Calculated properties

Compound; Space group; Method; Density [g/cm³]; Energy above competing phases [meV/atom]; Cohesive energy [eV/atom]
AlSrF5; C2/c, #15; r2SCAN; 3.42; 46; 5.41
BiLiO2; Ibam, #72; r2SCAN; 6.50; 99; 3.89